Computed values

Calculations on a vacancy–Ba defect pair (V_O–Ba_Hf) in m-HfO2 (charge -1, spin 1/2, on the O site with 3 Hf at a mean 2.08 Å, about C1 symmetry, nucleus: Ba with 8 O at 2.38 to 3.37 Å, part of the defect, 3.54 Å from the atom with the most spin) with r2SCAN on HSE06 geometries yield an e²qQ/h of ¹³⁷Ba of -126 MHz and a Voronoi atomic spin population ρ of 0.166 electrons.